crystal	space group	system	theory	remark	m$_{h}$* (harmonic average over directions) [mₑ]
KLiMn$_{3}$O$_{6}$	C2	at 4 gigapascals	PBE+U	doubtful	7.468
LiCa2LaTi4O12	I4/mmm	at 16 GPa	LAK	doubtful	1.196